Simulation summary

| compound | symmetry | system | method | remark | result |
|---|---|---|---|---|---|
| gaseous (CH3)3CNH2 | - | 10 Pa partial pressure, N2 buffer gas at 100 Pa | unimolecular rate theory on ωB97M-V//PBE0-D3(BJ) | this method missed its lab check on main-group rates | log₁₀ k_uni,tot (s⁻¹), upper bound for one-step decomposition at T = 100 °C -26.8; log₁₀ k_uni,tot (s⁻¹), upper bound for one-step decomposition at T = 200 °C -18.0; log₁₀ k_uni,tot (s⁻¹), upper bound for one-step decomposition at T = 300 °C -11.6; log₁₀ k_uni,tot (s⁻¹), upper bound for one-step decomposition at T = 400 °C -7.0; lower bound on the temperature at which the total one-step unimolecular decomposition rate reaches 0.01 s⁻¹ 555 °C |
| electron-impact ion-pair formation from gas-phase CoO(OH) giving Co(OH)⁺ and O⁻ | - | - | PBE0-D3(BJ)//ωB97X-D3(BJ) | not checked against measurements | thermochemical reaction threshold ΔE(0 K) 10.94 eV |
| isolated neutral Sb–Te atom pair | - | head-on impact, CM-frame energies, lowest electronic state obtained | scalar-relativistic PBE0 | not checked against measurements | r_min(E = 1000 eV) 0.740 Å; r_min(E = 3000 eV) 0.532 Å |
| methylated amorphous SiO2 as a model for SiOCH, with 2.8 Si–CH3 nm⁻² and 1.4 OH nm⁻² | - | reaction O-H* + SiH3Cl → O-SiH2Cl* + H2, A = 1.45 nm² per cell | rev-vdW-DF2//r2SCAN+rVV10 | r2SCAN+rVV10 missed its lab check on barriers; one patch of a glass that a learned potential made; the slab may have a lower form | transition-state energy relative to the adsorbed state 1.52 eV; ETS relative to the separated reactants 1.10 eV |
| hydroxylated monoclinic HfO2(-111), with 2.3 terminal OH and 2.3 bridging OH per nm² | - | surface Hf atom (bonded to 6 O, and to N of the adsorbate; 1.8 Å below the adsorbate-free surface's top heavy atom) beside intact adsorbed N2H4, coverage 0.76 per nm² | PBEsol ΔSCF on r2SCAN+rVV10 geometries | its lab check passed, but had no case like this; its calibration, in a metal, may not carry over; less sure for a transition metal in a compound | Hf 4f7/2 BE (vs. E_vac of the adsorbate-free surface, one-point calibration to experiment) 21.03 eV |
| layered hexagonal (held flat) AlN with Lu on 16.7% of the cation sites | - | clamped to the wurtzite phase's (0001) plane at +2% biaxial strain, one quasi-random Al40Lu8N48 cell | HSE06 on r2SCAN+rVV10 geometries | this method missed its lab check | calculated band-gap energy (counting any defect levels) 3.37 eV |
| the gas-phase reaction CrBr3 → CrBr2 + Br | - | - | a collision-limit estimate on r2SCAN-D4//PBE0-D3(BJ) | not checked against measurements | log₁₀ of the upper-bound high-pressure-limit rate coefficient in s⁻¹ at 200 °C -11.7; log₁₀ of the upper-bound high-pressure-limit rate coefficient in s⁻¹ at 300 °C -6.7; log₁₀ of the upper-bound high-pressure-limit rate coefficient in s⁻¹ at 400 °C -3.2 |
| gas-phase reaction PtCl2(CO)2 → PtCl(CO)2 + Cl | - | - | a collision-limit estimate on ωB97M-V//PBE0-D3(BJ) with Lindemann falloff | not checked against measurements | log k upper limit (base 10, k in s⁻¹) at 300 °C and 100 Pa N2 -11.7 |
| otherwise H-covered Si(110) | - | reaction SiH3Cl(g) → SiH2Cl* + H* (dissociative adsorption) at two top atoms that surface each other across a trough (bare Si and bare Si), 1.25 nm² cell | transition-state theory on RPBE//r2SCAN+rVV10 | r2SCAN+rVV10 missed its lab check on barriers | log10 of the gas-surface reaction rate in s⁻¹ per free site at a reactant gas pressure of 1 Torr and 400 °C -1.1; log10 of the gas-surface reaction rate in s⁻¹ per free site at a reactant gas pressure of 1 Torr and 600 °C -0.3; log10 of the gas-surface reaction rate in s⁻¹ per free site at a reactant gas pressure of 1 Torr and 800 °C 0.4; log10 of the gas-surface reaction rate in s⁻¹ per free site at a reactant gas pressure of 1 Torr and 1000 °C 0.8 |
| Ni(CO)4 adsorbed on (110)-oriented, Al/Ni-terminated NiAl after predeposition of 12.8 Al atoms per nm² | - | in-plane cell area 0.94 nm² | rev-vdW-DF2 | this method missed its lab check on clean surfaces; the surface itself rearranges; an adsorbed state may be short-lived | ΔE_ads (negative for stable adsorption) -0.80 eV |
| amorphous Al2O3 surface with an F coverage of 7.2 nm⁻² | - | reaction Al* + 3 F* + 3 CH3OH(g) → Al vacancy + Al(OCH3)3(g) + 3 HF(g) at a top Al atom (originally bonded to 2 O and 2 F), surface area of 1.11 nm² per cell | RPBE//r2SCAN+rVV10 | r2SCAN+rVV10 missed its lab check on which materials etch; one patch of a glass that a learned potential made; the surface is metastable, as it has a lower form | total reaction energy per atom removed 3.42 eV |
| gas-phase oxidative addition Ir(C2H4)(acac) + HCl → IrH(C2H4)(acac)Cl | - | acac: acetylacetonate | PW6B95-D3(BJ)//ωB97X-D3(BJ) | the same calculation in ωB97M-V missed its lab check on transition metals' reaction enthalpies | enthalpy of reaction at 298 K -190.8 kJ/mol |
| the reaction Mo((CH3)3CN)2(N(CH3)2)2* + H* → Mo((CH3)3CN)2(N(CH3)2)* + HN(CH3)2* on Mo/N-terminated β-Mo2N(001) | - | - | r2SCAN+rVV10//rev-vdW-DF2 | this method puts whole depositions too far uphill; the program warned about an electronic state | reaction energy with each species adsorbed separately -0.02 eV |
| P substituting for Al at the Σ3 (111)[1-10] symmetric tilt grain boundary in CsCl-type RuAl | - | 6.49 solute atoms/nm² | r2SCAN + Landauer transport | this method missed its lab check on pure metals' clean boundaries; may not be converged | RA_doped − RA_clean 0.2 fΩ m²; ASR (area-specific resistance) 1.71 fΩ m²; ⟨R⟩, average electron reflection probability 70.3 %; ballistic Landauer conductance per unit area 0.4118 ×10¹⁵ S/m² |
| gaseous WHCl2 | - | name: dichlorohydridotungsten | PBE0-D3(BJ)//ωB97X-D3(BJ) | the doublet is spin-contaminated, so the true gap may differ much | electronic energy difference E(doublet) − E(quartet) 0.57 eV |
| the reaction Al(dmap)Cl2* → AlCl2* + dmap* on Al-terminated θ-CuAl2(001) | - | dmap: 1-dimethylamino-2-propoxide | r2SCAN+rVV10//rev-vdW-DF2 | this method puts whole depositions too far uphill | reaction energy with each species adsorbed separately 0.17 eV |
| Si-substituted HfO2 (monoclinic, P21/c) with a Si cation fraction of 6.25% | - | epitaxially strained to the (001) plane of the polar phase at -1% biaxial strain, in its own lowest-energy orientation, single Hf30Si2O64 SQS | r²SCAN | not checked against measurements; the monoclinic phase is strongly distorted | energy relative to the polar orthorhombic Pca2_1 film -32.0 meV per formula unit |
| dissociation of gaseous MgH(NH2) into MgH and NH2 | - | - | B2GP-PLYP-D3(BJ)//ωB97X-D3(BJ) | not checked against measurements | dissociation energy at 0 K 3.58 eV |
| Al3Sc | Pm-3m | freestanding 4.95 nm thick membrane with (111) surface orientation, made, 21 monolayers | PBEsol on rescaled r2SCAN geometries | this method missed its lab check on elements' work functions | electron work function 4.37 eV |
| bare C54-TiSi2(001) | - | surface Ti atom (bonded to 9 Si, and to N of the adsorbate; 2.1 Å below the adsorbate-free surface's top heavy atom) beside reacted NF3 (split into N (on Si and Ti), F (on Si) and 2 × F (on Ti)), coverage 0.64 per nm² | r2SCAN+rVV10 | the thin slab distorts; the surface is metastable, as it has a lower form; other products may be lower | Ti-Si bond length (min) 2.60 Å; d_max(Ti–Si) 2.77 Å; bond length between surface Ti and adsorbate N 2.26 Å |
| CuAl | C2/m | aluminum vacancy defect (VAl), the 4i Al position whose shortest interatomic distance is 2.43 Å, to Cu, lattice parameter β = 125° | RPBE + defect scattering theory | not checked against measurements | orientationally averaged specific residual resistivity (dilute limit) 8.80 μΩ cm per at.% |
| a-WO3 with 4.1 OH/nm² (W native oxide model) | - | reaction Ru(dmbd)(CO)3 → Ru(dmbd)(CO)2* + CO (Ru(dmbd)(CO)3 = tricarbonyl(2,3-dimethylbutadiene)ruthenium), supercell area 1.46 nm², p_gas = 10 Pa | transition-state theory on r2SCAN+rVV10 | this method missed its lab check on sticking probabilities; a lower path may exist; one patch of a glass that a learned potential made | log10(net TOF / s⁻¹) at 150 °C, without competing reactions -10.8; log10(net TOF / s⁻¹) at 250 °C, without competing reactions -8.9; log10(net TOF / s⁻¹) at 350 °C, without competing reactions -7.6; log10(net TOF / s⁻¹) at 450 °C, without competing reactions -6.6 |
| reaction Ru(EtCp)(dmpd)* → Ru(cyclo[C(CH2CH3)CCHCHCH])(dmpd)* + H* on Ru(10-15) | - | dmpd: 2,4-dimethylpentadienyl | rev-vdW-DF2 | the barrier may be far too high, as the path may not begin at the reactant's lowest pose | length of the breaking C-H bond in the transition state 1.58 Å; imaginary frequency of the transition state (magnitude, rigid slab) 698 cm⁻¹; q_ads(TS), net Bader charge -0.54 e; E_ZPE(TS) − E_ZPE(IS) -0.16 eV |
| non-crystalline Ga-Zn oxide of metal composition Ga:Zn = 2:1 | - | O atom (bonded to 1 Ga and 2 Zn; 3.99 Å from the defect) at interstitial H (charge -1; as a hydroxyl; nearest metals Ga at 2.5 Å, Ga at 2.5 Å, Zn at 2.9 Å, Ga at 3.0 Å and Ga at 3.2 Å) | HSE06 on r2SCAN geometries | such values missed their lab check; a learned potential made the glass; metals trap two of the electrons, and in HSE06 such forms are almost never as stable as charge +1; includes a lasting rearrangement of the glass | nuclear quadrupole coupling constant C_Q of ¹⁷O 5.24 MHz |